Simulation summary

r²SCAN gives SrNi₂Si₂ [I4/mmm] a volume per atom of 17 A^3/atom.
N12 predicts that a (010)-oriented surface of Bi₃SbSe₆ [P2₁/m] (d_slab = 4.1 Å) (remark: doubtful: it includes the strain energy of another functional's geometry) has a γ_surf of 0.1 J/m^2.
SevenNet-0 (machine-learned potential) predicts that Hf₅VNb₂Co₄ [I4/mmm] has a formation energy per atom of -0.2 eV atom⁻¹.
optB88-vdW+SOC gives an As_{S} center (5-fold site) in Y₂S₃ [Pnma] (8.33% As-doped) a net magnetic moment of the simulation cell (spin only) of 0.986 μB, a largest single-site spin moment (m_max) of 0.276 μB and a maximum absolute m_orb over all atomic sites of 0.018 μB.
MEAM (force field) predicts that a (100)-oriented surface of Mn₂Fe [C2/m] (d_slab = 8.6 Å) has a γ_surf of 1.7 J/m^2.
HSE predicts that Zr₆Al₂InN₃ [Cmcm] (remark: doubtful: it includes the strain energy of another functional's geometry) has a formation energy per atom of -1.2 eV atom⁻¹.
GGA-PBEsol predicts that a (110)-oriented surface of La₅NS₄ [I4/mmm] (d_slab = 5.7 Å) has an E_vac − EF of 2.3 eV.
r²SCAN predicts that a Va_{Tl} (q = 0) center (4-fold site) in Tl₂CO₃ [C2/m] (36-atom host supercell) has a net magnetic moment of the simulation cell (spin only) of 1 μB and a largest single-site spin moment (m_max) of 0.221 μB.
r²SCAN predicts that TbCuSb2 [P4/nmm] has a net magnetic moment μ of 1.5 μ_B/atom.
HSE gives a Va_{P} (q = 0) center (site 3 of 3) in GaAlNP [Cm] (vs. pure elements, 36 atoms/cell) (remark: doubtful: it includes the strain energy of another functional's geometry) a ΔEf of 3.1 eV.
DFT-LDA gives a (0001)-oriented surface of Mg₄In₃ [P6₃/m] (d_slab = 13.2 Å) (remark: doubtful: it includes the strain energy of another functional's geometry) a γ_surf of 0.6 J/m^2.
GGA-PBEsol predicts that a (101̄0)-oriented surface of Ca₃N₂ [R3̄c] (d_slab = 5.3 Å) has a γ_surf of 1.2 J/m^2.